According to HSE06, Ru on Al's site in wurtzite AlN in P63mc (charge -1, spin 1, about C3v symmetry, nucleus: N with 3 Al at 1.82 to 1.85 Å and 1 Ru at 2.12 Å, 2.12 Å from the atom with the most spin, mean of 3 alike) (remark: the ground state is unsure) has an isotropic ¹⁴N hyperfine coupling a of 3.56 MHz, an axial ¹⁴N hyperfine coupling b (A∥ = a + 2b) of -1.37 MHz, a quadrupole coupling eQVzz/h of ¹⁴N of 0.89 MHz, a field-gradient asymmetry η of 0.03, a net spin on the atom (in its Voronoi cell) of 0.102 electrons and a net s spin on the atom (in its PAW sphere) of 0.003 electrons.
According to r²SCAN on HSE06 geometries, $\mathrm{Ca_{Ga}}$ in α-gallium mononitride (charge 0, spin 1/2, about Cs symmetry, nucleus: N with 4 Ga at 1.93 to 1.96 Å, 2.89 Å from the atom with the most spin, mean of 2 alike) (remark: in a test radical the isotropic part was over 25% off the all-electron value) has an isotropic ¹⁴N hyperfine coupling a of 4.71 MHz and an axial ¹⁴N hyperfine coupling b (A∥ = a + 2b) of 3.70 MHz.
At the r²SCAN on HSE06 geometries level, $\mathrm{Co_{B}}$ in c-boron nitride (charge -1, spin 3/2, about Td symmetry, nucleus: N with 4 B at 1.56 to 1.58 Å, 3.0 Å from the atom with the most spin, mean of 12 alike) (remark: in a test radical the isotropic part was over 25% off the all-electron value) shows an isotropic ¹⁴N hyperfine coupling a of 0.48 MHz and an axial ¹⁴N hyperfine coupling b (A∥ = a + 2b) of 0.20 MHz.